DFT results

Crystal  Symmetry  System  Theory  Result
tetragonal BaCeMn<sub>2</sub>O<sub>6</sub>  P4/mmm, no. 123  -  PBEsol  density of electronic states g(E) within roughly 0.2 eV on either side of the Fermi level 0.898 states/eV per atom; electron spin polarization in an energy window around E<sub>F</sub> 75.41 %; maximum local spin moment 2.861 μ_B
trigonal In<sub>3</sub>AlP<sub>3</sub>As  P3m1, no. 156  (0001) plane strained biaxially by -0.75%  PET-MAD-S 1.6+D3(BJ) (machine-learned potential)  atomic volume 24.4 A^3/atom